Rh2CuGa [Fm-3m, #225]; r2SCAN; dimensionless electron–phonon coupling λel-ph 0.232; mean free path le of conduction electrons at room temperature 13.16 nm
PtAu3 [Pmmm, #47]; PBEsol; dimensionless electron–phonon coupling λel-ph 0.131; mean free path le of conduction electrons at room temperature 35.96 nm
YPd [Cmcm]; PBEsol; dimensionless electron–phonon coupling λel-ph 0.266; mean free path le of conduction electrons at room temperature 8.892 nm
NbV2Mo [F-43m, #216]; r2SCAN; dimensionless electron–phonon coupling λel-ph 0.982; mean free path le of conduction electrons at room temperature 2.926 nm